Compound, Theory, Remark, "Standard deviation over sites of the lowest single-hop barrier for F migration, charge +1 [eV]"
F occupying the oxygen site in amorphous 2:1:2 In-Ga-Zn oxide, HSE06, a learned potential made the glass; not checked against measurements; a lower hop is often missed; one hop doesn't show how mobile it is, 0.63